When In2PPt8 (Cmmm) is calculated with r2SCAN+SOC, the D(E) averaged from about 0.4 eV below to about 0.4 eV above EF is 0.423 states/eV per atom.
We ran LDA on neutral Va_P (site 6 of 8) in ordered In0.125Ga0.25Al0.625P (Pm) (32-atom host supercell, chemical potentials taken from the elemental phases) (remark: doubtful: it includes the strain energy of another functional's geometry) and found that its formation enthalpy is 4.27 eV.
When O2ScSn (R-3m) is calculated with MACE-MPA-0 (machine-learned potential), the C44 is 26.06 GPa, the ν_VRH is 0.299, the polycrystalline P-wave velocity is 5.644 km/s, the speed of sound (shear waves, polycrystal) is 3.022 km/s and the ΘD (elastic) is 406.5 K.
We ran PBEsol+DMFT on Co substituting for Au in Au (Im-3m) (3.12% Co) and found that its largest lasting magnetic moment of any d shell in the paramagnetic regime is 1.908 Bohr magnetons and its maximum equal-time d-shell moment is 1.988 Bohr magnetons.